Simulation summary

[optB88-vdW//rev-vdW-DF2] reaction dmpd* → CH3C(CH2)CC(CH2)CH3* + H* on Ru(10-11), dmpd: 2,4-dimethylpentadienyl (remark: the same calculation in rev-vdW-DF2 missed its lab check): reaction barrier measured from the adsorbed reactant = 0.34 eV